Computed values

Compound & Space group & Case & Theory & Remark & Surface formation energy [J/m^2] \\
\hline
(010)-oriented Sr$_{2}$AgAl surface & #11 & 4.7 Å film & PBEsol & - & 0.65 \\
(11$\bar{2}$0)-oriented GaAl$_{2}$B$_{2}$As$_{5}$ surface & #160 & 7.5 Å film & rev-vdW-DF2 & doubtful: it includes the strain energy of another functional's geometry & 0.65 \\
(100)-oriented Sr$_{2}$GaNbO$_{6}$ surface & #87 & 5.5 Å film & PBEsol & - & 0.99 \\
(100)-oriented Nb$_{2}$W$_{2}$Mo$_{3}$ surface & #12 & 5.0 Å film & PBEsol & - & 3.37 \\
PdTl2F6 & P-3m1 & (10-11) surface, 10.4 Å film & HSE06 & - & 0.11 \\
(110)-oriented Sc$_{3}$Ir$_{2}$Ga$_{4}$ surface & #12 & 7.8 Å film & PET-MAD-S 1.6 (machine-learned potential) & - & 1.70 \\
Zn3S2Te & P63mc & (10-10) surface, 6.8 Å film & HSE06 & - & 0.54 \\
(010)-oriented Sc$_{2}$CuGa$_{2}$ surface & #12 & 4.1 Å film & r2SCAN & - & 1.62 \\
(11$\bar{2}$0)-oriented FrLuS$_{2}$ surface & #166 & 7.9 Å film & PET-MAD-S 1.6 (machine-learned potential) & - & 0.48 \\
KAgC2 & P4/mmm & (110) surface, 12.0 Å film & r2SCAN & - & 0.18 \\
(010)-oriented Ti$_{2}$ZnGe$_{3}$ surface & #38 & 9.1 Å film & PET-OMat-S (machine-learned potential) & - & 1.62 \\
(11$\bar{2}$0)-oriented HgZn$_{2}$S$_{2}$Se surface & #160 & 3.9 Å film & vdW-DF3-opt1 & doubtful: it includes the strain energy of another functional's geometry & 0.31 \\